r2SCAN shifted to the HSE06 gap gives Sc<sub>2</sub>Ti<sub>2</sub>O<sub>7</sub> (C2/m) a refractive index at 589 nm at 27° to the c axis of 2.00, a refractive index n<sub>b</sub> at 589 nm of 2.03 and a refractive index at 589 nm for light polarized at 16° to a of 2.08.
r²SCAN predicts that La<sub>2</sub>Rh<sub>4</sub>ZnP<sub>3</sub> (P-4m2) has an occupation n_5d per La atom of 2.3, an occupied La 5d band centre relative to E<sub>F</sub> of -3.08 eV, an occupation n_4f per La atom of 0.2, an occupied La 4f band centre relative to E<sub>F</sub> of -2.23 eV, an occupation n_4d per Rh atom of 8.4 and an occupied Rh 4d band centre relative to E<sub>F</sub> of -3.12 eV.
r²SCAN gives potassium beryllium oxalate (K<sub>2</sub>Be(C<sub>2</sub>O<sub>4</sub>)<sub>2</sub>) (Pnma) an occupation n_3p per K atom of 6.0, a mean energy of the filled potassium 3p states measured from the valence band edge of -11.30 eV, an occupation n_2p per C atom of 1.9, a mean energy of the filled carbon 2p states measured from the valence band edge of -6.33 eV, an occupation n_2p per O atom of 4.7 and a mean energy of the filled oxygen 2p states measured from the valence band edge of -3.35 eV.
r²SCAN predicts that Mn<sub>2</sub>Co<sub>6</sub>C (Fm-3m) has a lightness (L*) of 77, a colour parameter a* of 2, a b* coordinate in CIELAB colour space of -6 and a C* (CIELAB color) of 7.
r²SCAN predicts that Ni<sub>3</sub>In<sub>4</sub> (C2/m) has a single-crystal elastic constant C11 of 119 GPa, a single-crystal elastic constant C12 of 57.8 GPa, a single-crystal elastic constant C13 of 80.7 GPa, a single-crystal elastic constant C22 of 134 GPa, a single-crystal elastic constant C23 of 73.5 GPa and a single-crystal elastic constant C33 of 139 GPa.
r2SCAN shifted to the HSE06 gap predicts that In<sub>2</sub>HfTeO<sub>8</sub> (Cmmm) has an index of refraction along a at a wavelength of 589 nm of 2.03, a refractive index n<sub>b</sub> at 589 nm of 1.94 and a real part of the refractive index for E ∥ c at 589 nm of 2.06.
r²SCAN predicts that Zr<sub>4</sub>Co<sub>3</sub>Ir (Pmmm) has a logarithmic volume derivative of the magnetic moment of 1.42 and a K of 151 GPa.
r2SCAN shifted to the HSE06 gap gives Cs<sub>3</sub>IrF<sub>6</sub> (C2/m) an optical absorption edge at 1 μm⁻¹ (direct transitions only) of 6.38 eV, a calculated blueshift of the absorption onset from the bandgap of 1.70 eV, an optical absorption edge at 10 μm⁻¹ (direct transitions only) of 8.76 eV, an absorption coefficient at 589 nm from direct transitions of 0.00 per μm and an ideal solar cell efficiency for a 0.5 μm thick absorber with direct absorption only of 0.0 %.